DFT results

r2SCAN+rVV10 predicts that antipolar orthorhombic (Pbca) Hf0.5Zr0.5O2 (clamped to the polar phase's (001) plane at +3% biaxial strain, in its own lowest orientation, one quasi-random Hf16Zr16O64 cell) has a mean atomic charge of Hf from Bader analysis of 2.73 e, a mean atomic charge of Zr from Bader analysis of 2.69 e and a mean atomic charge of O from Bader analysis of -1.36 e.
r2SCAN+rVV10 gives HfO2 with the antipolar Pbca structure (coherent with the (111) plane of the polar phase at -3% biaxial strain, in its own most stable orientation) a mean atomic charge of Hf from Bader analysis of 2.72 e and a mean atomic charge of O from Bader analysis of -1.36 e.
r2SCAN+rVV10 gives sub-stoichiometric tetragonal Hf0.5Zr0.5O2 (P42/nmc) with 4.69% uncompensated vacancies on O sites (0 GPa, Hf16Zr16O61 quasirandom supercell, single configuration) a mean atomic charge of Hf from Bader analysis of 2.73 e, a mean atomic charge of Zr from Bader analysis of 2.48 e and a mean atomic charge of O from Bader analysis of -1.37 e.
r2SCAN+rVV10 gives monoclinic P21/c HfO2 with uncompensated V_O on 3.12% of the O sites (lattice-matched to the (001) plane of the polar phase at -2% biaxial strain, in its own lowest-energy orientation, Hf32O62 supercell) a mean atomic charge of Hf from Bader analysis of 2.63 e and a mean atomic charge of O from Bader analysis of -1.36 e.
r2SCAN+rVV10 gives sub-stoichiometric tetragonal Hf0.5Zr0.5O2 (P42/nmc) with 1.56% uncompensated vacancies on O sites (in-plane cell vectors of the polar phase's (111) plane scaled by +2% biaxial strain, own orientation of lowest energy, one special quasi-random Hf16Zr16O63 cell) (remark: the tetragonal cell is distorted, and is tetragonal only on average) a mean atomic charge of Hf from Bader analysis of 2.73 e, a mean atomic charge of Zr from Bader analysis of 2.62 e and a mean atomic charge of O from Bader analysis of -1.36 e.
r2SCAN+rVV10 gives monoclinic (P21/c) HfO2 with uncompensated vacancies on 1.56% of the O sites (clamped to the polar phase's (001) plane at -2% biaxial strain, in its own lowest orientation, Hf32O63 cell) a mean atomic charge of Hf from Bader analysis of 2.67 e and a mean atomic charge of O from Bader analysis of -1.36 e.